DFT results

- Cd2 O8 Zr3 (space group C2/m, #12), uniaxial strain ε = -0.8% along [001]: r²SCAN static dielectric constant 18
- Ba1 Ca2 O2 S2 Sr1 (space group P3m1, #156), in the unit cell of BaSrCd$_{2}$O$_{2}$S$_{2}$: r²SCAN static dielectric constant 8
- Se3 Sn1 Sr2 (space group P$\bar{3}$m1, #164): GGA-PBEsol (remark: doubtful) static dielectric constant 28
- Al1 In2 Lu1 S1 Se5 (space group P1, #1): r²SCAN static dielectric constant 20